formula; space group; case; experimental value; functional; remark; bulk modulus K [GPa]
B3InN4; P-43m, cubic; -; -; GFN1-xTB (tight binding); -; 249
HfPtS4; P2/m, monoclinic; -; -; PBE+D3(BJ); -; 42
Al2As3In; P3m1, trigonal; lattice fixed to that of InAl2Sb3; -; PBE; -; 16
Cs2NaInCl6 (cesium sodium indium chloride); Fm-3m, cubic; -; -; PBE; -; 18
CoCu3; Pmmm, orthorhombic; -; -; MEAM (force field); -; 158
β-cobalt aluminide; -; -; bulk modulus = 162 GPa (CsCl type); PBE; -; 180
AlAs3GaIn; Cm, monoclinic; -; -; MACE-MPA-0 (machine-learned potential); -; 62
Pb2Ge3C5; C2; -; -; MACE-MPA-0 (machine-learned potential); -; 181
HfCrC2; P4/mmm; -; -; PBEsol; not the ground state; 247
TiC; Fm-3m; on the lattice of HfC; unstrained TiC (NaCl structure, Fm-3m): bulk modulus = 242 GPa (from elastic constants); MACE-MPA-0 (machine-learned potential); -; 110
GeHfN8Si4; Pm, monoclinic; -; -; PBE; -; 193
fcc zirconium; -; -; Zr (hexagonal, P63/mmc): bulk modulus = 91 GPa; r2SCAN; -; 90
HgS4SnZn; I-4, tetragonal; -; -; PET-OMat-S (machine-learned potential); -; 30
fcc titanium; -; -; Ti (hexagonal, P63/mmc): bulk modulus = 105 GPa; TPSS; -; 117
C5MoTa4; C2/m, monoclinic; -; -; PET-OMAD-S (machine-learned potential); -; 301
Cu2Na; Fd-3m, cubic; lattice fixed to that of NaAg2; -; PBEsol; -; 11
C3Si5; P-43m, cubic; -; -; PET-OMat-S (machine-learned potential); -; 159
O4SiSn; P-421m, tetragonal; -; -; r2SCAN; -; 245
B2NP; P3m1, trigonal; -; -; PBE; -; 214
Sn3ZnO4; Pmm2; -; -; MACE-MPA-0+D3(BJ) (machine-learned potential); -; 42
PtNi3GeSi3; Pm; -; -; MACE-MPA-0 (machine-learned potential); -; 158
HfSSe; P3m1, trigonal; -; -; optB88-vdW; -; 37
Ba2NbO6Sn; P4/mmm, tetragonal; -; -; SevenNet-l3i5 (machine-learned potential); -; 114
Al2Ga4N5P; P3m1, trigonal; -; -; MACE-MPA-0 (machine-learned potential); -; 129